Computed values

| compound | system | functional | remark | change in adsorption energy relative to the clean surface (positive = weaker binding) [eV] |
|---|---|---|---|---|
| HCHO/Rh(111) (methylcyclopentadienyl precoverage 1.9 nm⁻²) | 1.57 nm² cell | rev-vdW-DF2 | this method missed its lab check on clean surfaces; the clean surface's cell may differ in width | 0.04 |